Simulation summary

At the PBEsol level, the Ti-Ta-Al compound Ti3Ta2Al11 (No. 99) shows a DOS near E_F (about ±0.4 eV) of 0.404 states/eV per atom.
According to AM05, Fe2SbBr (No. 166) has a calculated bandgap energy of 0.00 eV.
At the EAM (force field) level, the Ti-Mo compound TiMo (No. 221) shows a bulk modulus B of 178 GPa.
At the PBE level, Ba2ZrTiO6 (barium zirconium titanium oxide) (No. 123) shows a mass per unit volume of 5.986 g/cm3, a mean nearest-neighbour distance of 2.206 Å, an a-axis lattice constant of 5.830 Å, a c of 4.160 Å and an average distance from the Ba site to its 12 nearest neighbors of 2.924 Å.